First-principles data

Q: What does Boltzmann equation in the hybrid HSE06 give for PtSiS (P213) (temperature: 300)?
A: The mean lattice thermal conductivity at 300 K by the Boltzmann equation in HSE06 is 46.90 W/(m K), the lattice thermal conductivity in its worst direction at 300 K by the Boltzmann equation in HSE06 is 46.90 W/(m K), the ratio of the best direction's lattice thermal conductivity to the worst's at 300 K by the Boltzmann equation in HSE06 is 1.00, the mean width of the phonons, as a share of their frequency, at 300 K by the Boltzmann equation in HSE06 is 0.20 % and the share of the lattice thermal conductivity that is tunnelling between modes at 300 K by the Boltzmann equation in HSE06 is 0.12 %.